Simulation summary

| Crystal | Space group | Theory | Electronic DOS in a window of about ±0.2 eV centered on the Fermi energy [states/eV per atom] |
|---|---|---|---|
| SrRh2 | Fd-3m | revPBE | 1.203 |